Calculations on a surface O atom (bonded to 3 La, and to Al of the adsorbate; 0.4 Å below the adsorbate-free surface's top heavy atom) beside the adsorbed product of the step O-H* + O-AlMe2* → (O)2AlMe* + CH4 (earlier: AlMe3 monomer binds at O-H and loses Me as CH4) on hydroxylated hexagonal La<sub>2</sub>O<sub>3</sub>(0001) with a surface OH concentration of 10.0 × 10¹⁴ cm⁻² (coverage 0.83 per nm²) with r²SCAN ΔSCF on r²SCAN+rVV10 geometries (remark: its lab check passed, but had no case like this; one of several forms of this termination; the surface is metastable, as it has a lower form; the substrate's O line converged slowly; the product may have lower forms; a little less sure, as it converged slowly) yield a core-level O 1s binding-energy shift (relative to the substrate's own line) of 0.59 eV and a final-state (screening) part of the O 1s shift (relative to the substrate's own line) of 0.56 eV.